DFT results

Within rev-vdW-DF2//r2SCAN+rVV10, SiH4 adsorbed on dried amorphous SiO2, with strained, exposed Si and 1.4 free OH per nm² (1.45 nm² cell) (remark: not checked against measurements; one patch of a glass that a learned potential made; the slab has a lower form) is found to have a molecular E_ads, negative for exothermic adsorption of -0.30 eV.